Calculated properties

H interstitial at the Σ5 (310)[001] symmetric tilt GB of CsCl-structured NiAl, solute coverage 1.29 atoms/nm²
functional: r2SCAN
remark: not checked against measurements
segregation energy relative to the equivalent site in bulk NiAl (negative if bound), most stable site: -0.80 eV